Simulation summary

Within LAK on r²SCAN geometries, MgZnO2, Pmc2₁ phase, with 6.25% of Zn replaced by Sn (1.3 × 10^21 cm^-3) (ordered-alloy model without spin-orbit coupling, periodic arrangement of neutral dopant atoms, undoped bulk r2SCAN cell dimensions) (remark: not checked against measurements; the conduction band edge is ill-defined) is found to have a shift with doping of the lowest-lying state of the split conduction band minimum (CBM) of -1.370 eV, a CB-edge spectral weight in the lowest split level of 36 %, a shift with doping of the next-to-lowest level of the split conduction band minimum (CBM) of 0.583 eV and a spectral weight of the second-lowest level of the split conduction band edge of 61 %.

Zn-site-doped ZnO (P63mc, [As]/([As]+[Zn]) = 2.78%, N_As = 1.2×10²¹ cm⁻³) (neutral dopants in periodic images, cell of undoped host at r2SCAN, Cs, no SOC) was studied in r2SCAN meta-GGA (remark: not checked against measurements; another form is close in energy, and other methods may prefer it), where its shift with doping of the lowest-lying state of the split conduction band minimum (CBM) equals -1.123 eV, its CB-edge spectral weight in the lowest split level equals 17 %, its shift with doping of the next-to-lowest level of the split conduction band minimum (CBM) equals 0.273 eV and its spectral weight of the second-lowest level of the split conduction band edge equals 76 %.

Within HSE06 on r²SCAN geometries, Ge_Zn-doped Zn2SnO4 (P4122) at 6.25% site fraction, 1.5×10²¹ Ge/cm³ (charge-neutral periodic doping, site bonded to 4 oxygen atoms, cell fixed to the undoped r2SCAN lattice, dopant site symmetry 2, no spin-orbit interaction) (remark: not checked against measurements; another form is close in energy, and other methods may prefer it; the conduction band edge is ill-defined) is found to have a shift with doping of the lowest-lying state of the split conduction band minimum (CBM) of -1.378 eV, a CB-edge spectral weight in the lowest split level of 47 %, a shift with doping of the next-to-lowest level of the split conduction band minimum (CBM) of 0.744 eV and a spectral weight of the second-lowest level of the split conduction band edge of 52 %.

Within TASK on r²SCAN geometries, cubic SiC (3C, F-43m) doped with 7.6×10²⁰ cm⁻³ Zn (1.56% of the C sites) (periodic dopants in charge state q = 0, undoped lattice parameters from r2SCAN, w/o SOC) (remark: not checked against measurements) is found to have a doping-induced shift ΔE of the lowest sublevel of the split CB edge for minority-spin electrons of -0.031 eV, a spectral weight, lowest split CBM level (minority spin) of 32 %, a shift of the second-lowest minority-spin CBM-derived level upon doping of 0.090 eV and a spectral weight of the second-lowest CBM-derived level (minority spin) of 65 %.